{"formula": "Ga1 In2 P3", "sg": "Pmm2, #25", "xc": "DFT-HSE06", "calculated widest gap near the Fermi level [eV]": 1.659, "calculated gap between filled and empty levels [eV]": 1.659}